* Mo (space group Im-3m, #229), V substituting for Mo at a ⟨100⟩ edge dislocation, dislocation with b = ⟨100⟩ lying along ⟨011⟩ in the (011) slip plane, defect–image distance 8.9 Å along the line: GGA-PBEsol (remark: the same calculation in r2SCAN missed its lab check in other metals) defect–dislocation binding energy, positive for attraction 0.46 eV
* Ge (space group Fd-3m, #227), 30° Shockley partial dislocation with an Ag interstitial, Burgers vector 1/6⟨112⟩, line along ⟨110⟩, glide plane (111), core structure: glide set, with its core atoms paired along the line, one defect per 16.1 Å of line: r²SCAN (remark: this method missed its lab check in Si) Eb to the dislocation (q = +1, Eb > 0 attractive) 1.15 eV